In2Ga2AlSb5 (space group Cm) by MACE-MPA-0 (machine-learned potential) → bulk modulus 46 GPa
ZrPtSi2(100) slab (space group Pmn21), 4.1 Å film by WC → work function 4.32 eV